Compound & Method & Remark & ΔE_seg (reference: same defect in bulk RuAl, negative = segregation favored) [eV] \\
\hline
diffusion of the interstitial C along the Σ3 (112)[1-10] symmetric tilt grain boundary in CsCl-type RuAl & DFT-PBEsol & not checked against measurements & -1.39 \\